Relaxed structures from a DFT study of the aqueous equilibrium [Zn(C2H3O2)2(H2O)4] + C2H3O2⁻ ⇌ [Zn(C2H3O2)3(H2O)3]⁻ + H2O; ligand, in any protonation state: acetate

They can include metastable forms and fragments. Learned potentials proposed many of the starting structures.

A dissolved species (6 C, 9 H, 6 O and 1 Zn atoms, charge -1, singlet), relaxed in B3LYP-D4 in a continuum of water:
22
pbc="F F F"
Zn 0.022 -0.004 -0.019
O -0.598 0.34 -2.06
C -1.078 1.467 -1.721
C -1.779 2.333 -2.731
O -0.985 1.838 -0.509
H -1.396 2.146 -3.743
H -1.682 3.396 -2.471
H -2.851 2.074 -2.715
O 1.604 -1.434 -0.327
C 2.469 -0.512 -0.187
C 3.937 -0.835 -0.244
O 2.075 0.676 0.034
H 4.127 -1.666 -0.936
H 4.254 -1.152 0.764
H 4.525 0.048 -0.527
O -1.566 -1.295 0.659
C -1.33 -0.956 1.862
C -2.17 -1.498 2.986
O -0.393 -0.129 2.098
H -1.596 -1.539 3.92
H -3.02 -0.811 3.135
H -2.571 -2.488 2.734

A dissolved species (6 C, 15 H, 9 O and 1 Zn atoms, charge -1, singlet), relaxed in B3LYP-D4 in a continuum of water:
31
pbc="F F F"
Zn 0.284 0 0.116
O -0.132 -1.622 1.361
C -0.546 -1.54 2.564
C -0.79 -2.836 3.307
O -0.729 -0.443 3.163
H -1.038 -3.653 2.616
H -1.581 -2.713 4.059
H 0.141 -3.105 3.835
O -0.753 -0.856 -1.465
C -0.32 -1.665 -2.349
C -1.327 -2.155 -3.369
O 0.873 -2.071 -2.411
H -2.11 -2.731 -2.851
H -1.819 -1.294 -3.846
H -0.856 -2.786 -4.133
O 0.732 1.722 -0.978
C 0.565 2.92 -0.576
C 0.943 4.034 -1.529
O 0.079 3.214 0.552
H 1.283 4.922 -0.978
H 1.709 3.708 -2.244
H 0.04 4.316 -2.097
O -1.551 1.009 0.875
O 2.147 -0.904 -0.456
O 1.268 0.994 1.89
H -1.179 1.921 0.901
H -1.519 0.693 1.803
H 1.801 -1.4 -1.262
H 2.766 -0.24 -0.798
H 0.972 1.914 1.729
H 0.648 0.644 2.569

A dissolved species (6 C, 13 H, 8 O and 1 Zn atoms, charge -1, singlet), relaxed in B3LYP-D4 in a continuum of water:
28
pbc="F F F"
Zn -0.357 -0.559 -0.256
O -0.016 1.21 -1.178
C 0.444 1.463 -2.347
C 0.594 2.929 -2.696
O 0.755 0.584 -3.188
H 1.175 3.441 -1.913
H -0.405 3.394 -2.718
H 1.079 3.064 -3.671
O 1.133 -1.352 0.851
C 2.066 -2.17 0.527
C 3.052 -2.515 1.623
O 2.193 -2.68 -0.613
H 3.82 -3.213 1.268
H 3.529 -1.592 1.988
H 2.511 -2.96 2.473
O -0.978 0.49 1.449
C -2.155 0.772 1.847
C -2.273 1.77 2.979
O -3.204 0.282 1.343
H -2.036 2.772 2.585
H -3.286 1.784 3.401
H -1.537 1.543 3.763
O -2.25 -1.429 -0.336
O 0.153 -1.706 -1.998
H -2.652 -1.424 -1.219
H -2.788 -0.803 0.25
H 0.976 -2.142 -1.641
H 0.457 -0.953 -2.576

A dissolved species (6 C, 11 H, 7 O and 1 Zn atoms, charge -1, singlet), relaxed in B3LYP-D4 in a continuum of water:
25
pbc="F F F"
Zn -0.221 -0.087 -0.305
O 1.788 1.737 0.46
C 1.303 2.17 -0.603
C 1.815 3.436 -1.251
O 0.342 1.566 -1.222
H 2.259 3.185 -2.227
H 0.976 4.123 -1.441
H 2.568 3.93 -0.624
O -1.231 0.315 1.377
C -2.484 0.119 1.574
C -3.005 0.476 2.947
O -3.265 -0.346 0.706
H -4.094 0.357 3.006
H -2.524 -0.177 3.693
H -2.726 1.512 3.191
O 0.965 -1.611 0.09
C 1.577 -2.085 -0.946
C 2.498 -3.255 -0.688
O 1.423 -1.614 -2.089
H 1.927 -4.077 -0.228
H 2.97 -3.605 -1.614
H 3.275 -2.956 0.033
O -1.834 -0.744 -1.435
H -2.531 -0.693 -0.708
H -1.769 -1.677 -1.696

A dissolved species with 12 outer waters (6 C, 39 H, 21 O and 1 Zn atoms, charge -1, singlet), relaxed in B3LYP-D4 in a continuum of water:
67
pbc="F F F"
Zn -0.244 0.129 -0.361
O -0.838 -1.314 1.096
C -0.815 -1.235 2.36
C -1.447 -2.343 3.167
O -0.254 -0.282 2.987
H -2.149 -2.934 2.566
H -1.948 -1.931 4.054
H -0.641 -3.008 3.52
O -1.305 -0.92 -1.858
C -0.896 -1.659 -2.814
C -1.936 -2.172 -3.78
O 0.312 -1.992 -2.962
H -2.505 -2.972 -3.278
H -2.648 -1.375 -4.038
H -1.474 -2.582 -4.687
O 0.2 1.757 -1.672
C 0.025 2.982 -1.356
C -0.227 3.959 -2.48
O 0.031 3.396 -0.164
H -0.053 4.995 -2.161
H 0.395 3.715 -3.352
H -1.282 3.857 -2.787
O -2.129 1.116 0.023
O 1.463 -1.062 -0.792
O 0.792 1.253 1.129
H -2.297 1.607 0.871
H -2.869 0.482 -0.09
H 1.176 -1.486 -1.651
H 2.323 -0.596 -0.976
H 0.455 2.16 0.896
H 0.374 0.892 1.956
O 2.546 -0.873 3.224
H 2.973 -0.174 2.684
H 1.6 -0.621 3.239
O -1.264 -3.795 -0.112
H -0.605 -4.291 0.421
H -1.2 -2.888 0.259
O 2.357 -2.789 1.198
H 2.438 -2.171 1.961
H 1.998 -2.228 0.473
O 3.47 1.118 1.382
H 2.495 1.27 1.275
H 3.825 1.944 1.743
O -1.595 1.509 4.531
H -1.081 0.801 4.073
H -0.93 2.05 4.983
O -3.794 -0.973 -0.777
H -4.483 -0.713 -1.407
H -2.968 -1.052 -1.314
O -2.696 2.582 2.213
H -2.319 3.464 1.991
H -2.27 2.295 3.053
O 1.917 -0.778 -4.851
H 1.339 -1.281 -4.234
H 2.69 -1.346 -4.987
O 3.798 0.209 -1.239
H 3.794 0.707 -0.392
H 3.422 0.801 -1.933
O 2.45 1.472 -3.285
H 1.604 1.571 -2.793
H 2.302 0.692 -3.869
O 0.727 -4.931 1.53
H 1.326 -4.141 1.468
H 0.365 -4.899 2.428
O -1.669 4.977 1.224
H -1.008 4.515 0.651
H -1.142 5.527 1.824

A dissolved species with 12 outer waters (6 C, 37 H, 20 O and 1 Zn atoms, charge -1, singlet), relaxed in B3LYP-D4 in a continuum of water:
64
pbc="F F F"
Zn -0.144 0.198 0.955
O 0.462 1.953 0.102
C 0.635 2.197 -1.142
C 1.084 3.586 -1.519
O 0.487 1.323 -2.038
H 2.185 3.61 -1.46
H 0.691 4.332 -0.816
H 0.791 3.826 -2.549
O 1.092 -0.551 2.36
C 2.286 -0.973 2.241
C 3.055 -1.276 3.503
O 2.861 -1.135 1.125
H 3.593 -2.229 3.399
H 3.809 -0.485 3.644
H 2.397 -1.301 4.381
O -1.142 1.238 2.467
C -2.39 1.413 2.662
C -2.783 2.328 3.797
O -3.281 0.862 1.958
H -2.355 3.327 3.619
H -3.872 2.405 3.898
H -2.347 1.95 4.735
O -1.91 -0.657 0.343
O 0.885 -0.917 -0.591
H -2.041 -0.474 -0.631
H -2.59 -0.129 0.858
H 1.777 -0.972 -0.152
H 0.915 -0.242 -1.308
O 0.668 -1.282 -5.114
H 0.539 -0.304 -5.001
H 1.587 -1.445 -4.852
O 5.52 -1.787 0.906
H 5.521 -2.697 0.573
H 4.564 -1.565 1.011
O 0.117 -3.463 -1.148
H 0.39 -2.526 -0.99
H -0.625 -3.588 -0.512
O -5.981 1.134 2.317
H -5 1.047 2.236
H -6.206 0.629 3.112
O 0.817 2.525 3.972
H 1.52 2.583 3.291
H 0.081 2.078 3.498
O 2.601 2.642 1.773
H 3.174 1.862 1.725
H 1.866 2.446 1.151
O -1.193 -2.431 -3.421
H -0.725 -2.895 -2.69
H -0.483 -2.091 -4.017
O 0.194 1.4 -4.764
H 0.374 1.487 -3.798
H -0.788 1.421 -4.819
O 2.551 -3.958 0.284
H 2.704 -3.043 0.582
H 1.707 -3.905 -0.212
O -1.944 -0.098 -2.271
H -1.689 -0.966 -2.689
H -1.099 0.397 -2.198
O -2.617 1.297 -4.585
H -2.517 0.772 -3.755
H -3.027 0.687 -5.218
O -1.94 -3.401 0.723
H -2.012 -2.422 0.627
H -2.797 -3.746 0.431
